Simulation summary

the aqueous-phase conversion of [Ce(OH)₂(H₂O)₅]⁺ to [Ce(OH)₃(H₂O)₃] with release of H₂O and H⁺ was studied in ωB97M-V/SMD//B3LYP-D4 with 12 explicit outer waters (remark: this method missed its lab check; the method's mean absolute error on like measurements is 1.6 log units), where its acid dissociation constant (pKa) at 25 °C equals 11.0 and its standard Gibbs free energy of reaction at 25 °C equals 62.6 kJ/mol.
Ni₃P [I4̄] was studied in rev-vdW-DF2 (remark: not checked against measurements), where its enthalpy of formation at 298 K from solid Ni and black phosphorus (harmonic approximation) equals -0.440 eV/atom.
Within scalar-relativistic PBE0, an isolated pair of neutral Zn and Hf atoms (lowest electronic state found, head-on collision, by centre-of-mass energy) (remark: not checked against measurements) is found to have a classical turning point at 300 eV of 0.866 angstrom, a classical turning point at 1000 eV of 0.652 angstrom and a classical turning point at 3000 eV of 0.4763 angstrom.
Within HSE06 on r2SCAN geometries, an In atom (bonded to 6 O; 3.70 Å from the defect) at an O vacancy holding one H (charge +1; as H on metal; the missing O was bonded to 2 Ga and 1 Zn; nearest metals Ga at 1.8 Å, Ga at 2.0 Å, Zn at 2.7 Å, Zn at 2.9 Å and Zn at 3.2 Å) in amorphous InGaZnO₄ quenched at 3 K/ps (remark: such values missed their lab check, which had only other elements; a learned potential made the glass) is found to have a C_Q(¹¹⁵In) of 199 MHz.